First-principles data

Task: estimate the r²SCAN result for the neutral In vacancy (V_In) in rhombohedral ordered In0.5Al0.5P0.5Sb0.5 [R3m, No. 160] (supercell of 28 atoms).
Answer: average displacement of first-nearest-neighbor atoms away from the defect site -0.075 Å and greatest distance moved by any host atom 0.115 Å

Q: What does PBE give for a neutral In-on-Ga antisite (site 2 of 2) in InGa2AlO6 [Cm] (30-atom cell)?
A: The average displacement of first-nearest-neighbor atoms away from the defect site is 0.147 Å and the greatest distance moved by any host atom is 0.178 Å.